DFT results

We ran rev-vdW-DF2 on the band of the scissor of CH2 bonded to C and Si (one mode per cell) at the reacting site before the step O-H* + O-Si(nPr)Cl2* → (O)2Si(nPr)Cl* + HCl (earlier: Si(nPr)Cl3 binds at O-H and loses Cl as HCl) on amorphous SiO2 slab bearing 4.1 OH per square nanometer of surface (A_cell = 1.5 nm²) (remark: such values missed their lab check in r2SCAN+rVV10; one small patch, and a learned potential made the glass) and found that its band position (harmonic approximation) is 1379 1/cm.